Computed values

Compound	Space group	System	Method	Result	experimental value
GaCr2V3	P4/mmm	-	r²SCAN	reflectance dip wavelength 630 nm; reflectivity at the dip 52 %	-
Hf4InAlC2	P-6m2	-	r²SCAN	real part of the relative permittivity at 633 nm 5.0; imaginary relative permittivity (2nk) at 633 nm 18	-
IrNb2B2	Immm	-	r²SCAN	plasma energy ħω_p 4.39 eV; square root of the mean-square Fermi velocity 4.16 ×10⁵ m/s; ρ·λ 11.6 ×10⁻¹⁶ Ω m²; smallest principal plasma frequency 3.75 eV; ħω_p (max) 5.41 eV; product of resistivity and electron mean free path along the most favourable axis 7.66 ×10⁻¹⁶ Ω m²	-
La6NiIr2Pt	R3	193Ir Mössbauer spectrum	r²SCAN	⟨δ⟩ relative to Ir metal 3.46 mm/s	-
Mg2Ir4In2B	I4/mmm	-	r²SCAN	imaginary part of the dielectric constant due to interband transitions at 3 eV 10; imaginary part of the dielectric constant due to interband transitions at 5 eV 8.6	-
Ga3InCa4	Pmm2	-	r²SCAN	⟨V_Bader⟩(Ca) 16.1 Å³; ⟨V_Bader⟩(In) 40.7 Å³; ⟨V_Bader⟩(Ga) 36.6 Å³	-
Ni2Pt8Ge	C2/m	-	r²SCAN	magnetization 0.26 T; electron spin polarisation at εF -20 %	-
SnPd2SrAs	P4/nmm	-	r²SCAN	plasma energy ħω_p 4.80 eV; square root of the mean-square Fermi velocity 6.57 ×10⁵ m/s; ρ·λ 14.8 ×10⁻¹⁶ Ω m²; smallest principal plasma frequency 2.87 eV; ħω_p (max) 5.52 eV; product of resistivity and electron mean free path along the most favourable axis 11.2 ×10⁻¹⁶ Ω m²	-
In2Ba3Te6	C2/c	-	r²SCAN+rVV10	effective mass of electrons 0.75 m_0	-
KYZnCl6	P-31c	-	r²SCAN+rVV10	ΔHf -2.18 eV atom⁻¹	-
Co3Pd5	P4/mmm	-	r²SCAN	Co 3d orbital occupancy per atom 7.6; cobalt 3d band centre (filled states only, Fermi level at zero) -2.75 eV; Pd 4d orbital occupancy per atom 9.3; palladium 4d band centre (filled states only, Fermi level at zero) -3.08 eV	-
Zr3MnRh2	Cmmm	-	r²SCAN+SOC	spin magnetization 0.25 T	-
antifluorite Na2S	Fm-3m	-	GW (G₀W₀@r²SCAN)	computed minimum direct band gap 4.73 eV; quasi-particle pole strength at the valence band top 0.77; spectral weight of the quasiparticle peak at the CBM 0.83	-
BaYCo4O7	Cmc21	-	r²SCAN+U shifted to the HSE06 gap	computed E_onset − Eg 0.03 eV; direct absorption onset at α = 10 μm⁻¹ 2.47 eV; direct-transition absorption coefficient α(589 nm) 0.00 per μm; ideal PCE at 0.5 μm absorber thickness (direct transitions only) 17.6 %	-
LaRbGeSe4	P2_1	-	r²SCAN+rVV10 shifted to the HSE06 gap	computed E_onset − Eg 0.23 eV; direct absorption onset at α = 10 μm⁻¹ 3.43 eV; direct-transition absorption coefficient α(589 nm) 0.00 per μm; ideal PCE at 0.5 μm absorber thickness (direct transitions only) 7.5 %	-
ZnMg3Sr2Ge4	P-4m2	-	r²SCAN	interband ε2 averaged over 800–2500 nm 7.8	-
Ga2Ba3	P6_3/m	-	r²SCAN	Ba-5d N(EF) per eV per Ba atom 0.48; Ga-4s N(EF) per eV per Ga atom 0.034; Ga-4p N(EF) per eV per Ga atom 0.66	-
SnMgCaAs2	Cmc2_1	-	r²SCAN+rVV10	ΔE(VB1–VB2) 0.15 eV	-
FeSe2	Pa-3	-	r²SCAN	r2SCAN band gap before spin-orbit correction 0.46 eV	FeSe2 (Pnnm): band gap 0.9 eV
Au2CuPd	P4/mmm	-	r²SCAN	shear modulus 39.9 GPa; tensile modulus 111 GPa; Poisson ratio 0.39; ρ_calc 15.2 g/cm³; modulus of hydrostatic compression 164 GPa; Ranganathan–Ostoja-Starzewski anisotropy index 0.83	-
Ca4Fe3CrO10	P21/c	-	r²SCAN+U	bulk modulus B0 141 GPa	-
ReAcTl2O6	C2/m	-	r²SCAN	computed min. direct gap (incl. SOC) 1.71 eV	-
BiPS4	P21/c	-	r²SCAN+SOC	valence-band spin-splitting energy 0.00 meV; valence-band spin-splitting coefficient α 0.00 eV Å; spin splitting ΔCB 0.00 meV; CB spin-splitting coefficient α 0.00 eV Å	-
Al7Au3Ca	R-3c	-	r²SCAN	Ca-3d N(EF) per eV per Ca atom 0.63; Au-5d N(EF) per eV per Au atom 0.060; Al-3p N(EF) per eV per Al atom 0.37	-
Fe3Tb4B6	C2/m	-	r²SCAN	volume 13.9 Å³ per atom	-
VRaSe3	Cmc2_1	-	r²SCAN+rVV10	local magnetic moment on V 1.12 μB	-
SrLiSb	Pnma	-	HSE06	computed electronic band gap 1.18 eV	-
ScAgSe2	P2_12_12_1	-	r²SCAN	ΔE(VB1–VB2) 0.23 eV	-
SrAg2SiSe4	I222	-	r²SCAN+rVV10	effective mass of electrons 0.23 m_0	-
vacancy-ordered double perovskite Cs2TeCl6	Fm-3m	-	r²SCAN+rVV10 shifted to the HSE06 gap	long-wavelength limit of the optical refractive index n∞ 1.99; ε∞ 3.97; real part of the complex refractive index at 589 nm 2.09; constringence 12; direct absorption onset at α = 1 μm⁻¹ 3.52 eV; computed E_onset − Eg 0.23 eV	-
C7H7ClN2S	P-1	-	r²SCAN+rVV10	ΔHf -0.09 eV atom⁻¹	-
Cd2GeSiAs4	I-4	-	r²SCAN+rVV10	basal-plane hole effective mass 0.43 m_0; m*h,∥c 0.16 m_0	-